First-principles data

orthorhombic MgSr [Cmmm] was studied in r2SCAN (remark: doubtful: the cell and its end members may not have kept one structure), where its energy of mixing from Sr and Mg in the P63/mmc structure equals -53.00 meV/atom.

hexagonal MgSr7 [P-6m2] was studied in PBE+D3(BJ) (remark: doubtful: it includes the strain energy of another functional's geometry), where its energy of mixing from Sr and Mg in the P63/mmc structure equals 38.77 meV/atom.